We ran DD-r2SCANH on SrAu₂SiS₄ (I222) and found that its calculated band gap is 2.36 eV. When NbWZr₂S₈ (P3m1) is calculated with HSE06+D3(BJ), the calculated band gap is 0.00 eV. When CoCu₂Al₃ (P3̄m1) is calculated with vdW-DF-C09, the calculated band gap is 0.00 eV. When BiTaO₄ (bismuth orthotantalate) (I4₁/amd) is calculated with AM05, the calculated band gap is 2.88 eV. Experimentally, BiTaO4 (phase not stated) has a band gap of 2.6 eV. When C₇H₈S (P2₁) ((010) in-plane biaxial strain of +1.2%) is calculated with M08-HX, the calculated band gap is 6.73 eV. We ran DFT-HSE06 on ZrMnZn₃Hg (R3m) (uniaxial [0001] strain of +0.8%) and found that its calculated band gap is 0.00 eV. We ran DFT-r2SCAN on PbSiN₂ (I4̄2d) (using the CaSiN₂ cell parameters) and found that its calculated band gap is 0.67 eV. We ran DFT-HSE06 on AuScSe₂ (P3m1) and found that its calculated band gap is 1.70 eV. We ran rMS-RPBEl on W₈Pt (I4/mmm) and found that its calculated band gap is 0.00 eV. When CaLaN (P4/nmm) is calculated with DFT-HSE06, the calculated band gap is 0.00 eV. When rock-salt magnesium sulphide (Fm3̄m) is calculated with GW (G0W0@PBE), the calculated band gap is 4.28 eV. We ran DFT-HSE06 on Li₂Nb₂SeTe₃ (P3m1) (pressurized to 4 GPa) and found that its calculated band gap is 0.89 eV. We ran DFT-HSE06 on HfPdAs (P-62m) and found that its calculated band gap is 0.00 eV. When Bi₂Si₂O₇ (C2/m) ((001) plane strained biaxially by +1%, remaining dimensions unchanged) is calculated with DFT-HSE06, the calculated band gap is 3.45 eV. When Al7PSb6 (I-4m2) is calculated with DSH, the calculated band gap is 1.53 eV. When V₉Ir (C2/m) is calculated with vdW-DF-C09, the calculated band gap is 0.00 eV. When GaBiS₄ (Cmmm) is calculated with WC, the calculated band gap is 0.00 eV. When Ga6AlN2Sb5 (Cm) is calculated with DFT-r2SCAN, the calculated band gap is 0.00 eV. When Fe₃Pt₂Ni (C2/m) (pressurized to 6 GPa) is calculated with HSE12s, the calculated band gap is 0.00 eV. When CrRh₂Pb (I4/mmm) is calculated with PBEsol+DMFT, the calculated band gap is 0.00 eV. We ran DFT-HSE06 on ordered GaSe₀.₅S₀.₅ (P2/m) (uniaxial [010] strain of +0.5%) and found that its calculated band gap is 2.13 eV. We ran DFT-HSE06 on BaSrLaTaO₆ (Cm) (uniaxial [001] strain of +1.5%) and found that its calculated band gap is 5.17 eV. When Rb2Si3Te5 (C2/m) is calculated with DFT-HSE06, the calculated band gap is 0.25 eV. We ran PBEsol0 on C₄Cl₃CoO₄Si (R3) (pressurized to 1.5 GPa) and found that its calculated band gap is 6.07 eV. We ran DFT-HSE06 on gamma-caesium lead iodide ((001) in-plane biaxial strain of +1.5%) and found that its calculated band gap is 3.20 eV. We ran HSE06+D3(BJ) on C₇H₅BrS₂ (P2₁) and found that its calculated band gap is 2.07 eV. We ran DFT-PBEsol on CdHg3S4 (Pc) and found that its calculated band gap is 0.00 eV. We ran DFT-PBEsol on tetragonal Mo5Si3 (I4/mcm) (at 2 GPa) and found that its calculated band gap is 0.00 eV. Experiment gives Mo5Si3 (I4/mcm) at ambient pressure a band gap of 0 eV (metallic, no gap). When Zr₂Pd₂InP (I4̄2d) ((100) in-plane biaxial strain of +1.5%) is calculated with GLLB-SC, the calculated band gap is 0.37 eV. When TiOsFeAl (F4̄3m) ((001) in-plane biaxial strain of +2.4%) is calculated with HSE12s, the calculated band gap is 0.00 eV. When Mo2CoAl3 (R-3m) is calculated with LAK, the calculated band gap is 0.00 eV. When K₃SF (Pm3̄m) is calculated with GW (G0W0@LDA), the calculated band gap is 4.30 eV.